Calculated properties

SevenNet-0 (machine-learned potential) gives Pb4SSeTe2 (R3m) (under biaxial strain of +1% in the (0001) plane) a strain energy E_s of 0.991 meV per atom and an average in-plane stress (tensile positive) of 0.521 GPa.
MACE-MPA-0 (machine-learned potential) predicts that SiTa2 (I4/mcm) (under biaxial strain of -1% in the (100) plane) has a strain energy E_s of 3.589 meV per atom and an average in-plane stress (tensile positive) of -3.572 GPa.
r2SCAN+rVV10 predicts that Sn3Ge7 (R3m) (+0.75% biaxial strain in the (0001) plane) has a density of states within about 0.2 eV of the Fermi energy of 0.095 states/eV per atom.
DFT-PBEsol predicts that Sr2ZrHfO6 (Pmm2) (remark: doubtful) has a harmonic mean of the directional hole effective masses of 1.373 m₀.
rSCAN gives C3HfTaV (P-3m1) (remark: doubtful: it includes the strain energy of another functional's geometry) an enthalpy of formation of -0.81 eV per atom.
DFT-PBEsol predicts that wurtzite InSb (P63mc) has a softest optical mode frequency at q = 0 (negative if unstable) of 27.86 cm-1.
DFT (r2SCAN) predicts that Al2C3Ti5 MAX phase has a density of states within about 0.2 eV of the Fermi energy of 0.315 states/eV per atom.
PET-OMAD-S (machine-learned potential) predicts that Si9Sn5 (R3m) has a G_Hill of 30.76 GPa, a polycrystalline Young's modulus (Hill) of 79.25 GPa, an elastic constant C11 of 104.0 GPa, an elastic constant C12 of 41.73 GPa, an elastic constant C13 of 36.82 GPa and an elastic constant C33 of 123.9 GPa.
PBE+D3(BJ) gives CdCuS2 (P3m1) a density of states within about 0.2 eV of the Fermi energy of 0.545 states/eV per atom.
DFT (LDA) gives AgLiPtSn (F-43m) a density of states within about 0.2 eV of the Fermi energy of 0.303 states/eV per atom, a mean Fermi speed of 10.59 10⁵ m/s, a G_Hill of 24.28 GPa, a polycrystalline Young's modulus (Hill) of 68.45 GPa, an elastic constant C11 of 130.8 GPa and an elastic constant C12 of 123.7 GPa.
DFT-PBEsol predicts that Ir3V (I4/mmm) has a density of states within about 0.2 eV of the Fermi energy of 0.738 states/eV per atom and a mean Fermi speed of 4.177 10⁵ m/s.
DFT-PBE predicts that AlBiGaSb (P3m1) (under biaxial strain of +1.5% in the (0001) plane) has a lattice strain Δd/d_0 of the (0001) planes of -0.599 %.
DFT-PBE gives BiNb2SbS4 (P-3m1) (+1% biaxial strain in the (0001) plane) a lattice parameter along the a axis of 3.420 Å, a c of 17.37 Å, a volumetric mass density of 6.087 g cm⁻³, a mean nearest-neighbour (NN) spacing of 2.575 Å, a shortest Sb–neighbor distance in the first coordination shell of 2.772 Å and a longest Sb bond length in the first coordination shell of 2.772 Å.
DFT-PBE predicts that a sheet of HfZrTe2Se2 (+1.6% biaxial strain in its plane) (remark: doubtful) has a strain energy E_s of 4.360 meV per atom.
MACE-MPA-0 (machine-learned potential) predicts that HfSe8Ti2Zr (Pmm2) has a volume per atom of 21.9 Å^3/atom.
DFT-PBEsol gives Al2As2In3Sb3 (Imm2) a calculated energy band gap of 0.00 eV.